Computed values

| Crystal | Symmetry | Case | Theory | Remark | Result |
|---|---|---|---|---|---|
| bilayer of SnSSe (S-Sn-Se from the bottom) on GaSe midway between AbbA BcA and AbbA CaB stacking | - | sites lettered from the bottom, anions in capitals, strained to a common lattice | r²SCAN+rVV10 | not checked against measurements | energy relative to AbbA BcA stacking 19.03 meV per unit cell; interlayer spacing between the facing atomic planes 3.285 Å; electrostatic potential step (vacuum above minus below) 240.7 mV |
| 3C-SiC | F-43m | C on Si's site next to O on C's site, 3C polytype, charge +1, spin 1/2, about C3v symmetry, nucleus: C with 1 C at 1.56 Å and 3 Si at 1.92 to 1.94 Å, 1.56 Å from the atom with the most spin, mean of 3 alike | r²SCAN on HSE06 geometries | - | net spin on the atom (in its Voronoi cell) 0.007 electrons |
| Er-substituted Pbca Hf0.5Zr0.5O2 (antipolar orthorhombic), Er/(all cations) = 6.25%, compensating O vacancy site fraction = 1.56% | - | clamped to the polar phase's (001) plane at +2% biaxial strain, in its own lowest orientation, one quasi-random Hf15Zr15Er2O63 cell | HSE06 on r²SCAN+rVV10 geometries | not checked against measurements; 4f levels left out | calculated band gap (counting any defect levels) 5.08 eV |
| α-cristobalite SiO2(101) slab bearing 4.9 single silanols (≡Si-OH) per square nanometer of surface | - | band of the bend of OH bonded to Ga (one mode per cell) at the reacting site after the step Ga-O-H* + HfCl4 → Ga-O-HfCl3* + HCl (earlier: GaMe3 binds at O-H and loses Me as CH4, then H2O replaces the grafted group's Me with OH, releasing CH4 (twice)), 1.6 nm² cell | DFT (PBEsol) | not checked against measurements; another conformer than in r2SCAN+rVV10; the product may have lower forms; rough, from few k-points | infrared intensity (per cell, summed over both in-plane directions) 260 km/mol |